Computed values

Pt2TeBr2 (space group I-4m2), temperature: 300, carriers: electrons, doping: 19 / r²SCAN's bands with HSE06's correction to the gap (with spin-orbit coupling) / calculated energy gap including spin-orbit interaction: 1.83 eV
double perovskite Ba2ZnMoO6, temperature: 300, carriers: holes, doping: 19 / r²SCAN's bands with HSE06's correction to the gap (with spin-orbit coupling) / calculated energy gap including spin-orbit interaction: 3.73 eV